First-principles data

Task: estimate the PBEsol ΔSCF on r2SCAN+rVV10 geometries result for a surface Ir atom (bonded to 9 Ir, and to Cl of the adsorbate; level with the adsorbate-free surface's top heavy atom; one of 4 alike) beside reacted BCl3 (split into BCl2 (on Ir) and Cl (on Ir)) on bare Ir(111) (coverage 0.98 per nm²) (remark: its lab check passed, but had no case like this; other products may be lower).
Answer: core-level Ir 4f7/2 binding energy (from the Fermi level, calibrated to one measured line) 60.49 eV and core-level Ir 4f7/2 binding-energy shift (relative to the substrate's own line) -0.32 eV